Computed values

[CCSD(T) with measured sublimation enthalpies and rev-vdW-DF2's formation energy of the solid] reaction Ti(N(CH3)2)4(g) + 2 SiH3CH3(g) → TiSi2(s) + 2 HN(CH3)2(g) + 2 CH3NCH2(g) + 2 H2(g) + 2 CH4(g): enthalpy of reaction at 298 K = 1.30 eV
[r2SCAN+rVV10] perovskite BaTiO3 with 6 Sr for Ba and 6 Hf for Ti in 8 formula units, one quasi-random cell, stress-free, space group Cc (remark: not checked against measurements): average length of the bonds to titanium = 1.952 Å, smallest nearest-neighbor distance around Ti = 1.840 Å, ECoN(Ti) = 5.4, largest titanium shift from the ideal position = 0.15 Å, largest oxygen shift from the ideal position = 0.48 Å
[harmonic transition-state theory on r2SCAN+rVV10//rev-vdW-DF2] HfF2* + H* → HfF* + HF* on the Si-terminated HfSi(210) surface (b < c < a) (remark: the same calculation in rev-vdW-DF2 missed its lab check on barriers): lg(kf/s⁻¹) at 200 °C, site-normalised, unit coverages = -15.3, lg(kf/s⁻¹) at 300 °C, site-normalised, unit coverages = -10.1, lg(kf/s⁻¹) at 400 °C, site-normalised, unit coverages = -6.4, log10 of the backward rate constant in site⁻¹ s⁻¹ at 300 °C and unit coverages = 10.9
[HSE] wurtzite AlN (P63mc), S on N's site next to Ti on Al's site, charge 0, spin 1, about C3v symmetry, nucleus: Al with 4 N at 1.86 to 1.94 Å, 2.72 Å from the atom with the most spin, mean of 3 alike (remark: the isotropic part lacks core polarization): smallest-magnitude principal value of the ²⁷Al hyperfine tensor = 1.02 MHz, intermediate-magnitude principal component of A(²⁷Al) = 1.20 MHz, ²⁷Al principal hyperfine constant Aii (largest in magnitude) = 3.04 MHz
[r2SCAN ΔSCF on r2SCAN+rVV10 geometries] clean cubic TaN(100) in a distorted geometry, Cl atom (in Cl2Ge; bonded to Ge, and to Ta of the surface; one of 2 alike) of reacted GeCl4 (split into Cl2Ge (on Ta) and 2 × Cl (on Ta)), 0.65 nm⁻² coverage (remark: its lab check passed, but had no case like this; the thin slab distorts; the surface is metastable, as it has a lower form; the slab is probably too thin, so it may be 0.4 eV off; other products may be lower): EB(Cl 2p3/2) (EF = 0, calibrated to one experimental line) = 198.90 eV
[r²SCAN] rutile GeO2 (P42/mnm) doped with Nb on 6.25% of the Ge sites (2.2×10²¹ cm⁻³), neutral dopants arranged periodically, fixed undoped r2SCAN cell, without spin-orbit interaction (remark: not checked against measurements; one dopant per cell can't show mixed charge states): number of mobile carriers per dopant in the bands of the host = 0.00
[r²SCAN] In-Zn-O in the amorphous phase (In:Zn at. ratio 2:1), 11 O atoms (those within 4 Å of the defect) at an O vacancy holding one H (charge -1; as H on metal; the missing O was bonded to 3 In and 1 Zn; nearest metals In at 1.8 Å, In at 2.3 Å, Zn at 2.7 Å, In at 3.7 Å and In at 3.8 Å) (remark: not checked against measurements; a learned potential made the glass; it may ionize in a larger cell; metals trap two of the electrons, and in HSE06 such forms are almost never as stable as charge +1; without the cell's charged background, about 0.2 eV higher per unit of positive charge): average O 1s XPS binding-energy shift (initial-state approximation, referenced to the same atoms without the defect) = 0.00 eV
[ωB97M-V/SMD//B3LYP-D4 with no outer waters and a literature proton hydration energy] ligand exchange [Ru(OH)4(H2O)2] + NO3⁻ + H⁺ → [Ru(NO3)(OH)3(H2O)2] + H2O in water, ligand, in any protonation state: nitrate (remark: not checked against measurements, and ωB97M-V/SMD's mean absolute error on binding constants is 9.3 log units): logarithm of the equilibrium constant (log_10 K) at 25 °C = 2.8, standard reaction Gibbs energy at 25 °C = -16.0 kJ mol⁻¹
[r2SCAN on HSE06 geometries] AsGa, complex formed by H in an interstitial position and Se substituting for As, charge +1, spin 1/2, about C3v symmetry, nucleus: As with 4 Ga at 2.42 to 2.45 Å, 4.61 Å from the atom with the most spin, mean of 3 alike (remark: this charge is never the stable one; the isotropic part lacks core polarization; in a test radical the isotropic part was over 25% off the all-electron value): ⁷⁵As isotropic hyperfine coupling constant a_iso = 24.5 MHz, ⁷⁵As anisotropic hyperfine constant b (A∥ = a + 2b) = 12.9 MHz
[optB86b-vdW on r2SCAN geometries] hexagonal B2Zr (#191), Mn dissolved, chemical-potential range limited by precipitation of the pure elements or by vacancies forming spontaneously, without other compounds as competing phases (remark: not checked against measurements; may not be converged with the cell's size; this route is in doubt): activation energy for interstitial diffusion at equilibrium under Zr-rich conditions, referenced to the most stable site = 5.79 eV, activation energy for interstitial diffusion at equilibrium under B-rich conditions, referenced to the most stable site = 8.64 eV
[HSE] H at an O vacancy near the interface of a Hf0.5Zr0.5O2/SiO2 stack on Si(001), 0.1 Å into amorphous Hf0.5Zr0.5O2 from interface 2 = first SiO2/Hf0.5Zr0.5O2 boundary (remark: one site in one model; the passivant doesn't stay bonded at the defect; includes a wider rearrangement of the stack; its depth differs with its charge; not checked against measurements): energy required to remove the H atom to a free neutral atom at fixed defect charge 0 = 1.56 eV, energy required to remove the H atom to a free neutral atom at fixed defect charge -1 = 1.69 eV
[HSE06 on r2SCAN geometries] In-Zn-O in the amorphous phase (In:Zn at. ratio 1:5), O atom (bonded to 4 Zn; 2.59 Å from the defect) at an O vacancy holding one H (charge +1; as H on metal; the missing O was bonded to 4 Zn; nearest metals Zn at 1.9 Å, Zn at 2.0 Å, Zn at 2.2 Å, Zn at 2.3 Å and Zn at 2.7 Å) (remark: such values missed their lab check; a learned potential made the glass): ¹⁷O quadrupole coupling constant (C_Q) = -2.98 MHz
[optB88-vdW//rev-vdW-DF2] reaction Mo2N(s) + NH3(g) → 2 MoN(s) + 3/2 H2(g) (remark: not checked against measurements): ΔE_elec of reaction = -0.39 eV, ΔrG at 200 °C, pi = 1 bar for every gas = -0.75 eV, ΔrG at 300 °C, pi = 1 bar for every gas = -0.76 eV, ΔrG at 400 °C, pi = 1 bar for every gas = -0.78 eV
[HISS] C on Si's site with added H near the interface of nitrided SiO2 on the polar faces of 4H-SiC, nitrided SiO2/4H-SiC interface 1 (Si face, (0001)), 0.7 Å into the 4H-SiC (remark: one site in one model; not checked against measurements): energy required to remove the H atom to a free neutral atom at fixed defect charge -1 = 3.60 eV, energy cost of removing the bound H as a free atom with EF at the conduction band edge of 4H-SiC = 3.55 eV
[BEEF-vdW on rev-vdW-DF2 geometries] bare (110)-oriented RuO2 surface, ordered monolayer of the phosphonic acid C4H11O3P (R-PO(OH)2 → RPO3H* + H*, R = butyl, H* on a surface anion), Γ = 5.1 molecules nm⁻², 2/cell (remark: not checked against measurements; r2SCAN+rVV10's magnetism here may be an artefact): work function of the surface without the monolayer = 5.78 eV
[r²SCAN] Co_Ni substitutional defect at the Σ9 (221)[1-10] symmetric tilt GB in NiAl (CsCl type), on the Ni site under the strongest compression, 1 solute/0.74 nm² (remark: not checked against measurements): solute binding energy relative to a substitutional site in bulk NiAl, negative if bound = 0.33 eV